Calculated properties

crystal; symmetry; case; method; remark; result
Cr1 N3 Ti1 V1; #164; -; LDA; -; net spin moment 0.00 Bohr magnetons per atom
Ge2 Ta1 Zr1; #47; -; r2SCAN; -; "N(E) within ~0.2 eV of EF 0.479 states/eV per atom; average band velocity magnitude at EF 6.137 10⁵ m/s"
Sr2AlNbO6; P4/mmm; -0.75% uniaxial strain along [100]; mBJ; doubtful; effective mass of electrons 0.51 m0
EuSrAsI; R3m; +4.5% shear strain between [1-100] and [0001]; HSEsol; -; maximum local spin moment 6.730 μ_B
CdCuO2; P4/mmm; -; PBE; -; "N(E) within ~0.2 eV of EF 0.195 states/eV per atom; average band velocity magnitude at EF 6.155 10⁵ m/s; Voigt–Reuss–Hill shear modulus 47.20 GPa; isotropic Young's modulus in the Voigt–Reuss–Hill (VRH) scheme 126.9 GPa; elastic stiffness coefficient c11 280.9 GPa; elastic stiffness coefficient c12 166.5 GPa"
Co8 Fe2 Mn1 Ni1; #35; -; PBE; -; atomic volume 11.2 Å³/atom
Al2 Co1 Cu1; #123; pressure: 7.5 GPa; PBEsol; -; calculated bandgap 0.00 eV
Pt4 Sr1 Zr1; #216; -; PBE; -; N(E) within ~0.2 eV of EF 0.481 states/eV per atom
Ag1 F6 In1 Rb2; #225; -; rSCAN; doubtful; mh* (harmonic average over directions) 2.136 m0
NbReS2Se2; P-6m2; -; PBEsol; -; "N(E) within ~0.2 eV of EF 0.666 states/eV per atom; spin polarisation in the vicinity of the Fermi level 18.66 %; maximum local spin moment 0.375 μ_B"
ordered ScGa₀.₅Al₀.₅O₃; #8; +1.5% uniaxial strain parallel to [100]; SevenNet-0 (machine-learned potential); -; atomic volume 11.4 Å³/atom
Ge2 Na1 Zn2; #139; +2% uniaxial strain parallel to [001]; r2SCAN; -; frequency of the lowest Γ-point optical mode (negative values denote imaginary frequencies) 59.72 cm^-1